When an O atom (bonded to 3 Ga; 3.36 Å from the defect) at an O vacancy with one H 2.9 Å away (charge -1; as H on metal; the missing O was bonded to 3 Ga; the metals nearest to the vacant site are Ga at 1.6 Å, Ga at 1.6 Å, Ga at 2.1 Å, Ga at 3.4 Å and Ga at 3.4 Å) in amorphous Ga-Zn oxide (Ga:Zn = 5:1) is calculated with HSE06 on r²SCAN geometries (remark: such values missed their lab check; a learned potential made the glass; metals trap two of the electrons), the ¹⁷O quadrupole coupling constant (C_Q) is 5.06 MHz.
When interstitial Si in ferroelectric LiNbO3 (space group R3c) is calculated with HSE06 (remark: a lower state may be missing; the guest may have taken a host atom's site; the host's gap is unsure; this method missed its lab check), the (4+/2+) CTL below the CBM is 1.00 eV.
When a Re-for-Zr substitution (Re_Zr) in zircon (ZrSiO4) is calculated with DD-RSH-CAM, the nearest-neighbour Re–O distance, charge state -3 is 2.06 Å and the off-centre displacement of the Re atom at charge -3 is 0.74 Å.
When the reaction O-In(NMe2)2* + H2O → O-In(NMe2)(OH)* + HNMe2 (co-reactant's ligand exchange; following O-H* + In(NMe2)3 → O-In(NMe2)2* + HNMe2; the grafted In is bonded to one O and two OH of the surface) on (010)-oriented β-Ga2O3 with a hydroxylated surface, 5.8 terminal and 5.8 bridge-bonded OH per nm² (surface supercell of 1.37 nm²) is calculated with HSE06-D3(BJ)//r²SCAN+rVV10 (remark: r2SCAN+rVV10 missed its lab check on barriers; a barrierless path may exist; a higher saddle may lie on the way; other bonds change too; the path ends above the lowest product, and the step's own rise may be far lower; the saddle covers only a later part of the step), the overall activation energy, largest rise from any state to a later one, with desorption included is 1.14 eV.
When Mg diffusion along the Σ9 (114)[1-10] symmetric tilt grain boundary in bcc Mo is calculated with PBEsol (remark: the same calculation in r2SCAN missed its lab check), the ΔE_sub of Mg relative to the most stable Mg state there is 0.00 eV, the ΔE(Mg_Mo–V_Mo) vs. the lowest-energy Mg configuration there is 1.36 eV and the ΔE_int for Mg (interstitial or interstitialcy, relative to the most stable Mg state there) is 1.43 eV.
When the ligand transfer Cl* + H(Me2amd) → Me2amd* + HCl (Me2amd = N,N'-dimethylacetamidinate), which hands Me2amd to a top Hf atom (originally bonded to 4 O and 3 Cl) on chlorinated m-HfO2(-111) with 9.2 Cl/nm² (cell area 1.31 nm²) is calculated with ωB97M-V//r²SCAN+rVV10 (remark: r2SCAN+rVV10 missed its lab check on barriers; a far lower form of the product probably exists; a lower path may exist; a surface atom is also pulled from its site; includes the strain of a crowded layer; the saddle may be that of another motion), the reverse reaction barrier with the products still adsorbed is 0.20 eV.
We ran r²SCAN+rVV10 on the 6-cation-layer brookite TiO2(001) slab in vacuum (1 O removed from each face of the 50 Å² slab cell with 2 Cl added for each one, indexed using cell edges of 9.2, 5.4 and 5.1 Å) (remark: not checked against measurements) and found that its mean interplanar spacing of cation planes 1 and 2 over both film surfaces, indexed from each surface inwards is 2.612 Å, its mean interplanar spacing of cation planes 2 and 3 over both film surfaces, indexed from each surface inwards is 2.579 Å and its mean interplanar spacing of cation planes 3 and 4 over both film surfaces, indexed from each surface inwards is 2.563 Å.
When an O atom (bonded to 2 In, 1 Ga and 1 Zn at 1.86 to 2.34 Å) in amorphous mixed oxide of indium, gallium and zinc in the atomic proportions 1:4:1 (non-defective cell, melt-quench realization 4) is calculated with LAK on r²SCAN geometries (remark: such values missed their lab check; a learned potential made the glass), the ¹⁷O quadrupole coupling constant (C_Q) is -3.10 MHz.
We ran r2SCAN on the recoil ejection of Si from the surface of bare Si(111), with adatoms and rest atoms (2×2) (topmost Si atom kicked along the outward surface normal, bonded by 4 Si-Si bonds, 1.54 nm² supercell, T = 0 K) (remark: on a coarse k-mesh that may miss the band edges) and found that its calculated initial band gap of the slab (before the kick) is 0.80 eV.
When an O atom (bonded to 2 Si at 1.61 to 1.64 Å with an angle of 134°; 3.1 Å from the defect's centre; 0.3 Å into the amorphous SiO2 from the interface) at a Si dangling bond (backed by three O) with added OH (charge 0; 2.6 Å into the amorphous SiO2 from the interface) in a stack of SiO2 on (001) silicon is calculated with r²SCAN ΔSCF on HSE06 geometries (remark: atoms' shifts narrowly missed their lab check; one small model of the interface), the O 1s chemical shift relative to the same atom in the absence of the defect is 0.16 eV.
When a Zn atom (bonded to 4 O; 3.92 Å from the defect) at interstitial H (charge -1; as a hydroxyl; nearest metals Ga at 2.2 Å, Ga at 2.5 Å, Zn at 2.6 Å, Zn at 2.6 Å and Zn at 2.9 Å) in amorphous gallium zinc oxide with an atomic Ga:Zn ratio of 1:5 is calculated with LAK on r²SCAN geometries (remark: such values missed their lab check; a learned potential made the glass; it may ionize in a larger cell; metals trap two of the electrons, and in HSE06 such forms are almost never as stable as charge +1), the ⁶⁷Zn quadrupolar coupling constant C_Q is 23.1 MHz.
When an In antisite on the P site (In_P) in ZB indium phosphide (charge 0, spin 1, about C3v symmetry, nucleus: P with 4 In at 2.56 to 2.57 Å, 4.19 Å from the atom with the most spin, mean of 6 alike) is calculated with HSE06 (remark: the isotropic part lacks core polarization), the A_iso(³¹P) is 39.7 MHz and the b(³¹P) (A∥ = a + 2b) is 11.8 MHz.
When an O atom (bonded to 3 Ga at 1.86 to 1.99 Å) in amorphous indium gallium oxide with an atomic In:Ga ratio of 1:1 (non-defective cell, melt-quench realization 8) is calculated with r²SCAN with semicore states (remark: such values missed their lab check; a learned potential made the glass), the ¹⁷O quadrupole coupling constant (C_Q) is 5.73 MHz.
We ran PBEsol ΔSCF on r²SCAN+rVV10 geometries on an O atom (in C6H14O3V; bonded to V; accepting an H bond from O) of the adsorbed product of the step O-H* + VO(OiPr)3 → O-VO(OiPr)2* + iPrOH on hydroxylated α-Al2O3(0001) (15.3 bridging OH/nm²) (θ = 0.73 nm⁻²) (remark: its lab check passed, but had no case like this; the product may have lower forms; less sure, as electrons probably drifted into a level that the hole pulls down) and found that its binding energy E_b of the oxygen 1s level with respect to the vacuum level of the surface without adsorbates (calibrated to one measured line) is 535.32 eV and its XPS chemical shift of O 1s from the substrate component is 0.98 eV.
We ran r2SCAN on Ir on B's site in cubic BAs (space group F-43m) and found that its Bader charge of the Ir atom in charge state +2 is -0.34 e, its Bader charge of the Ir atom in charge state +1 is -0.42 e, its Bader charge of the Ir atom in charge state 0 is -0.49 e and its Bader charge of the Ir atom in charge state -1 is -0.60 e.
When the aqueous cleavage of the Si-H bond of Si(OSiH3)(SiH3)2-H (a cluster model of silicon's native oxide) by acid hydrolysis with H3O⁺ (3 additional explicit waters, etchant concentration 1 mol/L, associative mechanism, alternative to the lowest-energy path located) is calculated with ωB97M-V/SMD//B3LYP-D4 (remark: this method missed its lab check; a structure keeps a stray imaginary mode; probably too high, as the hydronium must stay beside the bond), the largest free energy barrier at 25 °C measured from the reactants or any preceding minimum is 129.9 kJ/mol.